rev-vdW-DF2 gives the reaction [CH3][N]1[SiH2]2[N]([CH3])[C]12[CH3]* → cyclo[C(CH3)N(CH3)SiH2N(CH3)]* on Ni/Si-terminated NiSi(010) (axes b < a < c) (remark: not checked against measurements; a bond is so stretched that an adsorbate may be little more than its pieces) a ΔE_rxn (species adsorbed separately) of -0.26 eV. RPBE//rev-vdW-DF2 predicts that the reaction H2O* + O* → 2 OH* on Al/Cu-terminated η2-CuAl(001) (axes b < c < a) (remark: not checked against measurements) has a ΔE_rxn (species adsorbed separately) of -0.78 eV. rev-vdW-DF2//r2SCAN+rVV10 gives the etch step *Zn + *SH + HF(g) + HF(g) → *Zn-F + HF(g) + H2S(g) (HF turning SH into H2S, with a second HF as the proton's relay) on zinc-blende ZnS(110), with one H2S for each top Zn, a third of them split into SH and H (1.22 nm² cell) (remark: not checked against measurements; other bonds change too; the reference surface relaxed to a lower form) an overall reaction energy, separated reactants to separated products of 0.89 eV. RPBE//rev-vdW-DF2 predicts that the reaction Co(tmeda)Cl2* + H* → Co(tmeda)Cl* + HCl* on Co/Si-terminated CoSi2(110) (tmeda: tetramethylethylenediamine) (remark: this method puts whole depositions too far uphill) has a ΔE_rxn (species adsorbed separately) of 0.07 eV. r2SCAN+rVV10 predicts that the reaction Ga-O + HCl → Ga-Cl + H-O of one molecule with one Ga-O bond in InGaZnO4 glass (representative 1.87 Å Ga–O bond, attacked Ga with 5 O neighbours, leaving O with 1 Ga, 2 Zn, 1 In at 103°, 106°, 131° to the bond) (remark: this method missed its lab check on reaction energies; a learned potential made the glass; other bonds change too; the search is unsure in glasses with a metal; the molecule falls apart with no barrier; the attacked bond doesn't fully break) has an energy change on reaction, starting from the free gas and the gas-free glass (negative when favoured) of 1.49 eV. r2SCAN+rVV10 predicts that the reaction O-H* + O-BH2* → (O)2BH* + H2 (later ligand exchange; following O-H* + BH3 → O-BH2* + H2; the grafted B is bonded to one O and one OH of the surface) on a-SiO2 (4.1 OH/nm²) (1.45 nm² supercell) (remark: not checked against measurements; one patch of a glass that a learned potential made) has an energy of reaction including desorption of the gaseous product of -0.89 eV, an energy of reaction to the adsorbed products, without desorption of -0.96 eV and an E_des of the gas-phase product of 0.08 eV. rev-vdW-DF2 gives the bond-breaking step CHCHCH* → C2H2* + CH* on C54-TiSi2(131) (a < b < c) terminated in Si/Ti (remark: not checked against measurements) a ΔE_rxn (species adsorbed separately) of 0.02 eV. optB88-vdW//rev-vdW-DF2 gives cleavage of CH2CC* into CHCC* + H* on a D0₂₃ ZrAl3(110) slab terminated by Al (remark: not checked against measurements) a ΔE_rxn (species adsorbed separately) of 0.01 eV. RPBE//r2SCAN+rVV10 predicts that the reaction CH3* + H* → CH2* + H2(g) (elimination from an adsorbed fragment; the group's H leaves with the other site's H, and its C atom bonds to that site) at two bonded surface atoms (In-CH3 and N-H) on otherwise clean InN(10-10) (1.61 nm² cell) (remark: not checked against measurements; other bonds change too) has an energy change of reaction, final state = separated products of 1.73 eV, a pre-desorption reaction energy (to adsorbed products) of 1.78 eV and a desorption energy of the gas-phase product of -0.05 eV. rev-vdW-DF2//r2SCAN+rVV10 gives the etch step *AsH2 + *AsH → *As + AsH3(g) (AsH3 forming from AsH2 and a neighbouring AsH; once the site has reacted with 3 HF) on GaAs(110) (clean surface) (1.35 nm² surface cell) (remark: not checked against measurements; other bonds change too; the initial surface may have a lower form; the reference surface relaxed to a lower form) a reaction energy (to the separated products, at the best site found) of 0.85 eV. r2SCAN+rVV10 gives the reaction Ti-O + HCl → Ti-Cl + H-O of one molecule with one Ti-O bond in TiO2 glass (attack on Ti bonded to 6 O, cleaving one typical 2.03 Å bond to O that links 3 Ti, at 107° and 118° to that bond) (remark: this method missed its lab check on reaction energies; a learned potential made the glass; other bonds change too; the search is unsure in glasses with a metal; the molecule splits at another bond first) an energy change on reaction, starting from the free gas and the gas-free glass (negative when favoured) of 1.22 eV. optB88-vdW//rev-vdW-DF2 gives bond scission in SiHBr* yielding SiBr* + H* on Si-terminated HfSi(210) (axes chosen so that b < c < a) (remark: not checked against measurements) a ΔE_rxn (species adsorbed separately) of 0.20 eV. r2SCAN+rVV10 predicts that the reaction Si2Cl6(g) → SiCl3* + SiCl3* (dissociative adsorption) at the two atoms of one dimer (bare Ge and bare Ge) on Ge(001)-(2×1):H surface, apart from the reacting sites (2.56 nm² surface cell) (remark: not checked against measurements; other bonds change too) has a ΔE_rxn from the separated reactants to the product of -2.42 eV. r2SCAN+rVV10//rev-vdW-DF2 gives Mo(NH)(PF3)3* → Mo(NH)(PF3)2* + PF3* on the Mo/N-terminated β-Mo2N(001) surface (remark: this method puts whole depositions too far uphill) a ΔE_rxn (species adsorbed separately) of -0.09 eV. RPBE//r2SCAN+rVV10 gives the reaction N-SiH2(NHtBu)* + NH2 → N-SiH2(NH2)* + NHtBu (ligand's substitution by a radical; following N-H* + SiH2(NHtBu)2 → N-SiH2(NHtBu)* + tBuNH2; the grafted Si is bonded to one NH of the surface) on β-Si3N4(0001) terminated with 6.0 NH2 and 6.0 NH groups per nm² (1.50 nm² surface cell) (remark: not checked against measurements) a reaction energy ΔE, separated reactants → separated products of -0.62 eV, an E(adsorbed products) − E(separated reactants), before desorption of -0.29 eV and a desorption energy of the gas-phase product of -0.33 eV. RPBE//rev-vdW-DF2 predicts that the surface reaction SiClF2* → SiClF* + F* over ZrSi2(021), Si-terminated, axes c < a < b (remark: not checked against measurements) has a ΔE_rxn (species adsorbed separately) of -0.09 eV.